DFT results

HSE06 on r²SCAN+rVV10 geometries gives the RbNbO3 defect pyrochlore (at zero stress) (remark: not checked against measurements; the perovskite cell is probably only metastable; the defect-pyrochlore cell's phonons weren't tested) an energy difference ΔE relative to the perovskite structure of -79.9 meV per formula unit.